First-principles data

[perturbation theory (r2SCAN)] tetragonal ordered CdTe0.8S0.2 (I-4, no. 82), temperature: 600, bands: hse06, carriers: electrons, doping: 19: electronic permittivity, as AMSET was given it = 7.2
[perturbation theory (r2SCAN)] monoclinic Cd2BeTe3 (Cc, no. 9): electronic permittivity, as AMSET was given it = 7.4
[perturbation theory (r2SCAN)] tetragonal Ag2InGaSe4 (I-4, no. 82): electronic permittivity, as AMSET was given it = 8.0
[perturbation theory (r2SCAN)] CuGa3As2Se2 (P-4m2): electronic permittivity, as AMSET was given it = 11.1
[perturbation theory (r2SCAN)] tetragonal TlBrF (P4/mbm, no. 127), temperature: 900, bands: hse06, carriers: holes, doping: 19: electronic permittivity, as AMSET was given it = 4.2
[perturbation theory (r2SCAN)] tetragonal HgBeSe2 (I-42d, no. 122), temperature: 300, bands: hse06, carriers: electrons, doping: 19: electronic permittivity, as AMSET was given it = 7.9
[perturbation theory (r2SCAN)] Li2PtO2 (Immm): electronic permittivity, as AMSET was given it = 5.0
[perturbation theory (r2SCAN)] tetragonal AgMg2InTe4 (I-42m, no. 121): electronic permittivity, as AMSET was given it = 6.7
[perturbation theory (r2SCAN)] defect chalcopyrite mercury gallium sulfide (I-4, no. 82): electronic permittivity, as AMSET was given it = 6.1
[perturbation theory (r2SCAN)] tetragonal lanthanum silver oxysulfide (P4/nmm, no. 129), temperature: 900, bands: hse06, carriers: holes, doping: 19: electronic permittivity, as AMSET was given it = 6.2
[perturbation theory (r2SCAN)] defect chalcopyrite cadmium indium selenide: electronic permittivity, as AMSET was given it = 6.7
[perturbation theory (r2SCAN)] beta-bismuth(III) arsenate: electronic permittivity, as AMSET was given it = 5.0
[perturbation theory (r2SCAN)] chalcopyrite BeSnAs2 (I-42d): electronic permittivity, as AMSET was given it = 11.4
[perturbation theory (r2SCAN)] monoclinic Cu2Ga2TeSe3 (C2, no. 5): electronic permittivity, as AMSET was given it = 10.2
[perturbation theory (r2SCAN)] rhombohedral molybdenum(IV) telluride (R3m, no. 160): electronic permittivity, as AMSET was given it = 15.5
[perturbation theory (r2SCAN)] rhombohedral ScAlCO (R-3m, no. 166), temperature: 900, bands: hse06, carriers: electrons, doping: 19: electronic permittivity, as AMSET was given it = 7.8
[perturbation theory (r2SCAN)] orthorhombic ZnAlPSe (Pca2_1, no. 29), temperature: 900, bands: hse06, carriers: holes, doping: 19: electronic permittivity, as AMSET was given it = 6.8
[perturbation theory (r2SCAN)] triclinic ordered GeSe0.25S0.75 (P-1, no. 2): electronic permittivity, as AMSET was given it = 11.2
[perturbation theory (r2SCAN)] orthorhombic Cu2SiSe2S (Cmc2_1, no. 36): electronic permittivity, as AMSET was given it = 9.0
[perturbation theory (r2SCAN)] orthorhombic MgCd2Se3 (Imm2, no. 44): electronic permittivity, as AMSET was given it = 5.5
[perturbation theory (r2SCAN)] monoclinic AgCd2AlSe2S2 (Cm, no. 8): electronic permittivity, as AMSET was given it = 6.0
[perturbation theory (r2SCAN)] As2Se2S (C2/m): electronic permittivity, as AMSET was given it = 14.4
[perturbation theory (r2SCAN)] monoclinic Mg2GeSiN4 (Pc, no. 7), temperature: 600, bands: hse06, carriers: electrons, doping: 19: electronic permittivity, as AMSET was given it = 4.3
[perturbation theory (r2SCAN)] trigonal ZrSnSe4 (P-3m1, no. 164), temperature: 900, bands: hse06, carriers: electrons, doping: 19: electronic permittivity, as AMSET was given it = 8.8